With ωB97X-D3(BJ), we obtain for gaseous SiH(NHtBu)2⁺ (singlet, cation of: bis(tert-butylamido)hydridosilicon) a centre-to-ligand Si–H distance of 1.462 Å, a centre-to-ligand Si–N distance of 1.646 Å, a minimum bond angle θ(H–Si–N) of 114 deg, a maximum bond angle θ(H-Si-N) of 120 deg and a bond angle ∠(N–Si–N) of 126 deg.
With LC-ωPBE-D3(BJ)/SMD//B3LYP-D4, we obtain for HF₂⁻-mediated Ga–O bond cleavage in the Ga(OH)₂(H₂O)-OSi(OH)₃ cluster model of gallium silicate in aqueous solution (microsolvated by 3 extra waters, 1 mol/L etchant, metal binds the entering ligand first) (remark: this method missed its lab check; includes the metal's uptake of water; the metal may hold too few waters; forms with a further bridge, which can be much lower, were left out) an IM3 free energy (ΔG) measured from the separate reactants at 25 °C with a new group other than water attached to the metal before bond cleavage of -20.8 kJ/mol, a ΔG_TS4 relative to the sum of the isolated reactants (Ga-O scission, T = 25 °C) of -18.1 kJ/mol and a Gibbs free energy of the product complex relative to the separated reactants at 25 °C of -23.4 kJ/mol.
With optB88-vdW//r2SCAN+rVV10, we obtain for the reaction AlEt3 → AlEt2* + Et* (AlEt3 = triethylaluminium) at a full inhibitor layer of aniline (bound by aniline → C6H6N* + ½ H2; 2.6 per nm²), less one molecule per cell, on clean (110) surface of molybdenum (1.54 nm² supercell) (remark: not checked against measurements) a reaction energy with the products still adsorbed, referenced to the separated reactants of -1.71 eV.
Calculations on Si–N bond cleavage by aqueous OH⁻ in the silicon nitride cluster model Si(NH₂)₃-N(SiH₃)₂ (3 extra explicit H2O, [etchant] = 1 M, associative pathway) with ωB97M-V/C-PCM//B3LYP-D4 (remark: this method missed its lab check; ωB97M-V's Si-N barriers are far below those from measured etch rates) yield a Gibbs free energy of activation ΔG‡ at 25 °C for the greatest climb from the reactants or any previously reached minimum of 64.2 kJ/mol and a log10(k_Eyring/s⁻¹) per bond at 25 °C with 1 mol/L etchant of 1.5.
With CCSD(T)//PBE0-D3(BJ), we obtain for the gas-phase reaction Be(NEt2)2 → BeH(NEt2) + EtN=CHMe (remark: not checked against measurements) a ΔH_rxn at 298 K of 170.0 kJ/mol.
With HSE06, we obtain for a substitutional fluorine impurity (F_O) in an amorphous oxide of In and Zn in the atomic ratio 2:1 (O site with original O–In bond lengths of 2.10, 2.18, 2.26 and 2.26 Å, EF at the CBM, referenced to ½F₂ and ½O₂) (remark: a learned potential made the glass; not checked against measurements; one site in one model) an E_f (q = +1) of -1.60 eV.
With LAK on r2SCAN geometries, we obtain for an O atom (bonded to 1 In and 2 Ga; 3.46 Å from the defect) at interstitial H (charge -1; as H on metal; nearest metals Zn at 1.7 Å, Ga at 1.9 Å, In at 3.0 Å, In at 3.3 Å and Zn at 3.4 Å) in amorphous InGaZnO4 (remark: such values missed their lab check; a learned potential made the glass; usually not the lowest form at this charge) a ¹⁷O quadrupole coupling C_Q (eQV_zz/h) of 4.34 MHz.
Calculations on an isolated neutral Lu–Ir atom pair (zero of energy at infinitely separated atoms, lowest electronic state obtained) with scalar-relativistic CCSD(T) (remark: not checked against measurements) yield an interaction energy at a separation of 1 Å of 266.4 eV.
Calculations on an inhibitor layer of (dimethylamino)trimethylsilane (bound by SiMe3(NMe2) → SiC3H9* + C2H6N*, opening a bond of the surface) on amorphous Si3N4 with 4.3 F and 4.3 NH per nm² (1.16 nm² cell) with optB88-vdW//r2SCAN+rVV10 (remark: r2SCAN+rVV10 missed its lab check on layers' densities and losses; another form might fill its gaps; one patch of a glass that a learned potential made; the slab has a lower form; this layer may not form) yield a differential adsorption reaction energy per molecule, 0 → 0.9 molecules/nm² (negative = exothermic) of -0.99 eV and a differential adsorption reaction energy per molecule, 0.9 → 1.7 molecules/nm² (negative = exothermic) of 1.00 eV.
With r2SCAN-D4/SMD//B3LYP-D4 with 12 explicit outer waters, we obtain for the aqueous equilibrium [La(H2O)9]³⁺ + NH2OH ⇌ [La(NH2OH)(H2O)7]³⁺ + 2 H2O (ligand, in any protonation state: hydroxylamine) (remark: the same calculation in ωB97M-V/SMD missed its lab check; the method's mean absolute error on like measurements is 1.9 log units) a log10 of the stability constant at 25 °C of 2.7.
Calculations on HCOO on Ru(0001) with rev-vdW-DF2 yield a Bader net charge Q_ads of -0.59 e, a ΔΦ_ads at an area of 1.02 nm² per adsorbate of -0.34 eV and a harmonic ν_max of the adsorbate of 2962 cm-1.
With r2SCAN + one-dimensional multiphonon theory with HSE06 coupling, we obtain for a H–F defect pair (Hᵢ–Fᵢ) in monoclinic HfO₂ (space group P2₁/c) (overall spin moment 1 μB when the defect charge is -1, 0 μB when it is -2, metastable arrangement when it is -1) (remark: one charge is never the lowest (negative U); the pair isn't bound at some charges; the host also self-traps holes; from an extrapolated curve; other routes probably dominate; near or past the s-wave limit, so it only shows fast capture; depends on where the coupling is taken; such values missed their lab check badly, and real capture can be far faster) a direct multiphonon-emission cross section for valence-band hole capture at 300 K, q = -2 of 5.6e-14 cm².
Calculations on HfSiTe (space group P4/nmm) (r2SCAN structure) with r2SCAN + Boltzmann transport with a constant mean free path (remark: this method missed its lab check; without dispersion, so weakly bound layers or chains may lie too far apart; so anisotropic that a polycrystal's value can lie far from the mean) yield an apparent carrier concentration from the magnitude of the mean Hall coefficient at 295 K of 1.00 ×10²² cm⁻³ and a μH/λ at 295 K (mean free path λ in nm) of 2.20 cm²/(V s).
With HSE06, we obtain for Te-site Sb (Sb_Te) in 2H-MoTe₂ (μi = μi(pure element) for every species) (remark: not checked against measurements) a midgap formation energy of 0.92 eV, a lowest-formation-energy charge state at midgap of -1 e, an energy of formation for net charge 0 with the electron chemical potential at the VBM of 1.32 eV and an energy of formation for net charge -1 with the electron chemical potential at the VBM of 1.53 eV.
With RPBE//rev-vdW-DF2, we obtain for the reaction SiH3OC(CH3)(CHC(CH3)(O))* → acac* + SiH3* on Si-terminated NiSi2(111) (acac: acetylacetonate) (remark: not checked against measurements; a lower, chelated state may have been missed) a ΔE of reaction with adsorbates at infinite separation of -0.29 eV.
Calculations on HfI4 adsorbed on a-Ta₂O₅ with an OH site density of 4.7 sites/nm² (1.27 nm² supercell) with transition-state theory on rev-vdW-DF2//r2SCAN+rVV10 (remark: not checked against measurements; includes a surface proton's move; one patch of a glass that a learned potential made; the slab has a lower form) yield an Arrhenius E_des for intact molecular desorption at 250 °C of 2.13 eV, a common logarithm of k_des in s⁻¹ for the molecularly adsorbed species leaving intact at 150 °C of -7.4, a common logarithm of k_des in s⁻¹ for the molecularly adsorbed species leaving intact at 250 °C of -2.5, a common logarithm of k_des in s⁻¹ for the molecularly adsorbed species leaving intact at 350 °C of 0.7 and a common logarithm of k_des in s⁻¹ for the molecularly adsorbed species leaving intact at 450 °C of 3.1.
Calculations on Zr-site Ta (Ta_Zr) in HfZrO₄ (space group Cmmm) with r2SCAN (remark: this charge state isn't settled) yield a dNN(Ta–O) at q = -2 of 2.00 Å, a Ta dopant offset from the lattice site at q = -2 of 0.24 Å, a dNN(Ta–O) at q = -3 of 1.98 Å and a Ta dopant offset from the lattice site at q = -3 of 0.26 Å.
With dielectric-dependent range-separated hybrid r2SCAN, we obtain for the Cl_S substitution with a neighbouring V_S on the far side of free-standing 1L 2H-WS₂ a q at EF = E_VBM + Eg/2 of 0.00 e, a stable charge state, max. of 1 e and a stable charge state, min. of -1 e.
With binary-encounter-Bethe (BEB) theory on Hartree-Fock orbitals with an ωB97M-V threshold, we obtain for gaseous MoF4Cl (name: chlorotetrafluoromolybdenum) (remark: not checked against measurements; Hartree-Fock's electronic state may differ from DFT's) a total cross section for ionization by electron impact at 100 eV of 9.57 Å², a total cross section for ionization by electron impact at 200 eV of 8.67 Å², a total cross section for ionization by electron impact at 500 eV of 5.67 Å² and a total cross section for ionization by electron impact at 1000 eV of 3.60 Å².
Calculations on the reaction O-[C3H9Si]* + InCp → O-In* + [C3H9Si]C5H5 (InCp = (cyclopentadienyl)indium) at a full inhibitor layer of (dimethylamino)trimethylsilane (bound by SiMe3(NMe2) + H* → SiC3H9* + C2H7N; 2.8 per nm²) on a-SiO₂ with an OH site density of 4.1 sites/nm² (at a gas pressure of 10 Pa, in a 1.45 nm² simulation cell) with transition-state theory on optB88-vdW//r2SCAN+rVV10 (remark: not checked against measurements; one patch of a glass that a learned potential made; the slab has a lower form; with estimated vibrations) yield a log10 of the rate constant from the adsorbed state in s⁻¹ at 250 °C of -9.5.
With ωB97X-D3(BJ), we obtain for the transition state of the gas-phase silylation TiCl4 + SiH4 → Ti(SiH3)Cl3 + HCl (singlet path) a H-Cl distance (forming bond) of 1.42 Å and a H–Cl Mayer bond order (forming bond) of 0.60.
With ωB97M(2)//PBE0-D3(BJ), we obtain for the gas-phase reaction NiCl2 + NH3 → NiCl(NH2) + HCl (remark: not checked against measurements) a ΔH_rxn at 298 K of 75.7 kJ/mol.
Calculations on the gas-phase reaction AlMe(NMe2)2 → Al(NMe2)2 + Me with a collision-limit estimate on PBE0-D3(BJ) (remark: not checked against measurements) yield a log10 k∞ (s⁻¹), upper bound, 200 °C of -19.5, a log10 k∞ (s⁻¹), upper bound, 300 °C of -13.0 and a log10 k∞ (s⁻¹), upper bound, 400 °C of -8.4.
With transition-state theory on HSE06-D3(BJ)//r2SCAN+rVV10, we obtain for the reaction O-H* + HfCp2Me2 → O-Hf(C5H5)2Me* + CH4 (HfCp2Me2 = bis(cyclopentadienyl)dimethylhafnium) on Cu native-oxide surrogate, Cu₂O(100) with 5.6 bridging OH per square nanometer (at a gas pressure of 10 Pa, in a 1.43 nm² simulation cell) (remark: r2SCAN+rVV10 missed its lab check on sticking probabilities) a log10 of the net rate per site in s⁻¹ at 150 °C, ignoring competing reactions of 4.0, a log10 of the net rate per site in s⁻¹ at 250 °C, ignoring competing reactions of 3.3, a log10 of the net rate per site in s⁻¹ at 350 °C, ignoring competing reactions of 2.4 and a log10 of the net rate per site in s⁻¹ at 450 °C, ignoring competing reactions of 1.8.